Computed values

## amorphous Si71P18Ca11 oxide
r2SCAN+rVV10 results
remark: a learned potential made the glass
mass density: 2.39 g/cm3

## glassy As43Se57
a learned potential results
mass density: 4.243 g/cm3
number density: 33.086 atoms/nm³
average CN: 2.439